AuAg2Sn in I-4m2, (100) surface, 8.6 Å film by DFT (r2SCAN) => DOS within ~0.2 eV of E$_F$ 0.339 states/eV per atom
NbRuP in Pnma, (010) surface, 7.4 Å film by DFT (r2SCAN) => DOS within ~0.2 eV of E$_F$ 0.637 states/eV per atom
tetragonal Fe$_2$GeSi in #123, (110) surface, slab thickness = 9.9 Å by DFT (LDA) => DOS within ~0.2 eV of E$_F$ 0.766 states/eV per atom
monoclinic Zr$_2$IrZn in #11 by DFT (PBEsol) => DOS within ~0.2 eV of E$_F$ 0.510 states/eV per atom
MoCr in Pm-3m, (110) surface, 10.5 Å film by DFT (PBEsol) => DOS within ~0.2 eV of E$_F$ 0.971 states/eV per atom
Y4SnTe4 in C2/m by DFT (PBEsol) => DOS within ~0.2 eV of E$_F$ 0.165 states/eV per atom
orthorhombic Co$_2$Ni$_2$GeSi$_3$ in #42 by DFT (LDA) => DOS within ~0.2 eV of E$_F$ 0.420 states/eV per atom, degree of spin polarisation around E$_F$ -27.31 %, maximum site-projected spin moment 0.306 μ_B
tetragonal Rh$_5$CoAl$_4$ in #123, (110) surface, slab thickness = 6.3 Å by hybrid DFT (HSE06) => DOS within ~0.2 eV of E$_F$ 0.271 states/eV per atom, degree of spin polarisation around E$_F$ -9.32 %, maximum site-projected spin moment 2.534 μ_B
Ir4Rh4Ni in I4/mmm, (100) surface, 8.0 Å film by hybrid DFT (HSE06) => DOS within ~0.2 eV of E$_F$ 0.813 states/eV per atom
LaIrSbO in P4/nmm, (100) surface, 8.4 Å film by r2SCAN+D3(BJ)-ATM => DOS within ~0.2 eV of E$_F$ 0.223 states/eV per atom
monoclinic Hf$_2$Ti$_2$Se$_5$Te$_3$ in #6, atomically thin sheet, number of layers: 1 by HSE06+D3(BJ) => DOS within ~0.2 eV of E$_F$ 0.175 states/eV per atom
orthorhombic Pt$_2$GeSn in #59, (100) surface, slab thickness = 4.0 Å by DFT (LDA) => DOS within ~0.2 eV of E$_F$ 0.567 states/eV per atom
hexagonal SrPt$_2$Si in #180, (11$\bar{2}$0) surface, slab thickness = 4.1 Å by r2SCAN+SOC => DOS within ~0.2 eV of E$_F$ 0.357 states/eV per atom
tetragonal Sc$_5$RhIn$_4$ in #123, (110) surface, slab thickness = 8.9 Å by hybrid DFT (HSE06) (remark: doubtful) => DOS within ~0.2 eV of E$_F$ 0.448 states/eV per atom, degree of spin polarisation around E$_F$ -3.69 %
tetragonal TaRhCoZn in #119, (100) surface, slab thickness = 6.0 Å by hybrid DFT (HSE06) => DOS within ~0.2 eV of E$_F$ 0.765 states/eV per atom
tetragonal YPt$_5$Al$_2$ in #139, (100) surface, slab thickness = 6.1 Å by DFT (PBEsol) (remark: doubtful) => DOS within ~0.2 eV of E$_F$ 0.362 states/eV per atom
hexagonal Ca$_3$MnGa$_3$Ge$_2$ in #189, (10$\bar{1}$0) surface, slab thickness = 6.0 Å by hybrid DFT (HSE06) => DOS within ~0.2 eV of E$_F$ 0.500 states/eV per atom, degree of spin polarisation around E$_F$ 16.38 %, maximum site-projected spin moment 4.420 μ_B
tetragonal Sc$_3$Ru$_2$Co in #123, (101) surface, slab thickness = 11.9 Å by r2SCAN+rVV10 => DOS within ~0.2 eV of E$_F$ 0.853 states/eV per atom
Zr5C4N in Immm by DFT (PBEsol) => DOS within ~0.2 eV of E$_F$ 0.178 states/eV per atom
tetragonal SrPdAuAs$_2$ in #129 by vdW-DF3-opt1 => DOS within ~0.2 eV of E$_F$ 0.309 states/eV per atom
rhombohedral RhPdO$_2$ in #166 by rev-vdW-DF2 => DOS within ~0.2 eV of E$_F$ 0.172 states/eV per atom, average Fermi velocity 5.122 10⁵ m/s
tetragonal Ba$_2$Y$_2$Bi$_2$S in #139, (100) surface, slab thickness = 5.2 Å by DFT (PBEsol) => DOS within ~0.2 eV of E$_F$ 1.395 states/eV per atom
orthorhombic SrPt$_2$In$_3$ in #63, (110) surface, slab thickness = 20.2 Å by SG4 (remark: doubtful) => DOS within ~0.2 eV of E$_F$ 0.396 states/eV per atom
monoclinic TiNbCN in #12, (001) surface, slab thickness = 15.5 Å by DFT (PBEsol) => DOS within ~0.2 eV of E$_F$ 0.403 states/eV per atom
Ti4TaMn in C2/m by DFT (r2SCAN) => DOS within ~0.2 eV of E$_F$ 0.855 states/eV per atom
tetragonal AgCu$_3$ in #123, (110) surface, slab thickness = 9.5 Å by DFT (r2SCAN) => DOS within ~0.2 eV of E$_F$ 0.251 states/eV per atom
orthorhombic Cu$_2$AlTeSe$_2$ in #36, (110) surface, slab thickness = 11.9 Å by hybrid DFT (HSE06) => DOS within ~0.2 eV of E$_F$ 0.420 states/eV per atom
rocksalt zirconium(III) nitride, (001) surface, slab thickness = 11.4 Å by DFT (r2SCAN) => DOS within ~0.2 eV of E$_F$ 0.339 states/eV per atom
TaNiSi in Pnma, (100) surface, 6.2 Å film by DFT (PBEsol) => DOS within ~0.2 eV of E$_F$ 0.938 states/eV per atom
monoclinic La$_2$NiAu$_2$ in #12, (010) surface, slab thickness = 4.0 Å by DFT (PBEsol) => DOS within ~0.2 eV of E$_F$ 0.747 states/eV per atom
tetragonal WRhNi$_6$ in #139, (100) surface, slab thickness = 3.6 Å by hybrid DFT (HSE06) => DOS within ~0.2 eV of E$_F$ 0.281 states/eV per atom, degree of spin polarisation around E$_F$ 36.35 %, maximum site-projected spin moment 0.961 μ_B
Ta$_2$Nb$_2$C$_3$, (11$\bar{2}$0)-oriented film, film thickness ~8 Å, plane indexed on the ordered lattice, V replacing the outermost Ta atoms by DFT (PBEsol) => DOS within ~0.2 eV of E$_F$ 0.621 states/eV per atom, degree of spin polarisation around E$_F$ 2.78 %, maximum site-projected spin moment 0.329 μ_B